Calculated properties

SrInP [Pnma], (100) surface, film 11.1 angstroms in thickness by PBEsol → calculated band-gap energy 0.00 eV
MgTiAu4 [P4/mmm], (110) surface, film 7.2 angstroms in thickness by r2SCAN+SOC (remark: doubtful: it includes the strain energy of another functional's geometry) → surface energy σ 1.12 J m⁻²
α-PbCl2-type MnF2, neutral Mn vacancy, supercell size: 24 atoms, chemical potential limit: Mn-rich by HSE06 (remark: not the ground state; doubtful: it includes the strain energy of another functional's geometry) → defect formation energy 5.42 eV
ordered In0.5Al0.5As0.5Sb0.5 [R3m] by PBEsol+D3(BJ) → calculated HOMO-LUMO energy gap ΔE_HL 0.000 eV
Ag4Al3 [R-3m], (11-20) surface, film 5.8 angstroms in thickness by PBEsol (remark: doubtful) → D(E) averaged from about 0.2 eV below to about 0.2 eV above E_F 0.310 states/eV per atom
Ag2MnSiS4 [I-42m] by PBEsol → v_t (polycrystal) 2.021 km/s, Debye temperature Θ_D from the average sound velocity 248.3 K
ZrTi3C2S2 [P3m1], neutral Ti vacancy (site 3 of 3), 32-atom cell by PBEsol → D(E) averaged from about 0.4 eV below to about 0.4 eV above E_F 0.319 states/eV per atom
KSrBr3 [R-3] by MS1 (remark: doubtful: it includes the strain energy of another functional's geometry) → heat of formation -2.18 eV/atom
Pd2Au3In8 [Cmmm] by N12 → volume 21.7 Å³/atom
Zr6PdSn2 [P31m] by r2SCAN-L → D(E) averaged from about 0.4 eV below to about 0.4 eV above E_F 0.973 states/eV per atom
Zr2CrZn [P4/mmm], Ni substituting for Cr, 1 in 8 by r2SCAN+rVV10 → D(E) averaged from about 0.4 eV below to about 0.4 eV above E_F 0.777 states/eV per atom, spin polarization P close to the Fermi level -31.02 %, total spin moment per cell 13.43 Bohr magnetons, largest local magnetic moment (spin contribution) 2.906 Bohr magnetons
CdAs2 [I4122], Fe substituting for As, 1 in 16 by PBEsol → total spin moment per cell 3 Bohr magnetons, largest local magnetic moment (spin contribution) 2.530 Bohr magnetons